tetragonal Co2HfB2 (space group I4/mmm, tetragonal); PBEsol (remark: without LO-TO splitting); highest zone-center phonon frequency: 587 cm-1
MgY2Au (space group P4/mmm); MACE-MPA-0 (machine-learned potential) (remark: without LO-TO splitting); highest zone-center phonon frequency: 204 cm-1
tetragonal NiNb (space group P4/mmm, tetragonal); PET-OMat-S (machine-learned potential) (remark: without LO-TO splitting); highest zone-center phonon frequency: 233 cm-1
CdAt2 (space group R-3m); rVV10 (remark: without LO-TO splitting); highest zone-center phonon frequency: 114 cm-1